DFT results

With PBEsol, we obtain for a neutral interstitial He atom in NiAg6F8 [R-3] (supercell size: 30 atoms) a largest shift of a host atom of 0.281 Å. Calculations on Sn2NbS6 [P-31m] with HSE06+D3(BJ) (remark: doubtful: it includes the strain energy of another functional's geometry) yield an energy of formation of -0.73 eV per atom.